| compound | system | method | calculated minimum direct energy gap [eV] |
|---|---|---|---|
| 3R delafossite YCuO2 | (0001) plane strained biaxially by +2.4%, remaining dimensions unchanged | PBEsol | 2.640 |